{"formula": "PdRu₃Zr₂Si₃", "sg": "Amm2, No. 38", "case": "(110) surface, 5.3 Å thick layer", "xc": "WC", "theoretical band-gap energy [eV]": 0.00}
{"formula": "Ga₂Os", "sg": "Fddd, No. 70", "case": "(001) surface, 4.3 Å thick layer", "xc": "HSE06", "remark": "doubtful: it includes the strain energy of another functional's geometry", "surface energy σ [J/m²]": 2.00}
{"formula": "Zn₂Ir₃Y₃Mg", "sg": "Amm2, No. 38", "xc": "PBEsol", "bulk modulus B [GPa]": 116}
{"formula": "SbGaTe₃", "sg": "P2₁/m, No. 11", "xc": "HSE06+D3", "V/N [Å³/atom]": 33.6}